Computed values

crystal; space group; functional; result
monoclinic Li2ZnGeSe4; Pc; r²SCAN; E_form -0.9 eV per atom
orthorhombic V13Rh3; Amm2; r²SCAN; E_form -0.3 eV per atom
PdPtSe2; P-4m2; HSE06; calculated bandgap energy 0.4 eV
orthorhombic Re3Ge7; Cmcm; r²SCAN; "mean Bader charge on rhenium atoms -0.23 e; mean Bader charge on germanium atoms 0.10 e"
hexagonal Cs3Al2H9; P63/mmc; r²SCAN shifted to the HSE06 gap; "energy at which direct absorption first reaches 1 per micrometre 4.99 eV; calculated absorption edge offset above E_g 0.65 eV; energy at which direct absorption first reaches 10 per micrometre 5.34 eV; coefficient of direct absorption for 589 nm light 0.00 per μm; ideal solar cell efficiency for a 0.5 μm thick absorber with direct absorption only 0.0 %"
orthorhombic HfCoAl3; Pnma; r²SCAN; "λ_dip (reflectance) 560 nm; R_min at the reflectivity dip 44 %"
W6AlSi; Pm-3; r²SCAN; "unscreened intraband plasma energy 5.42 eV; energy of the lowest plasmon mode 22.71 eV; solar absorptivity of the opaque material 41 %; visible transmittance T_vis at a film thickness of 10 nm 14 %; mean interband ε″ (800–2500 nm) 32"
tetragonal Sr2PtCu3As4; P-4m2; r²SCAN; crystal density 7.53 g/cm^3
orthorhombic CaPt2Sn4; Pnma; r²SCAN; "nearest-neighbour Pt–Sn distance 2.73 Å; nearest-neighbour Ca–Sn distance 3.21 Å"
hexagonal Tb5Si3B; P63/mcm; r²SCAN; "nearest-neighbour Tb–B distance 2.60 Å; nearest-neighbour Tb–Si distance 2.99 Å"
LaIr5Si2; Immm; r²SCAN; "elastic modulus c44 49.4 GPa; elastic modulus c55 154 GPa; elastic modulus c66 86.8 GPa"
Li2AgBrCl2; Cmc21; r²SCAN; "main component V_zz of the EFG tensor at Li 0.033 ×10²¹ V/m²; electric field gradient asymmetry η at the lithium nucleus 0.05; Li NQCC (absolute value) 0.032 MHz; highest nuclear quadrupole resonance frequency of lithium 0.016 MHz; main component V_zz of the EFG tensor at Ag 2.00 ×10²¹ V/m²; electric field gradient asymmetry η at the silver nucleus 0.67"